Computed values

crystal  system  method  minimum optical phonon frequency ω_min at the Γ point (imaginary modes negative) [cm^-1]
CSnTi2 MAX phase  -0.8% biaxial strain in the (0001) plane  PET-MAD-S 1.6 (machine-learned potential)  61.85
tetrataenite (FeNi)  +2% biaxial strain in the (001) plane  EAM (force field)  398.1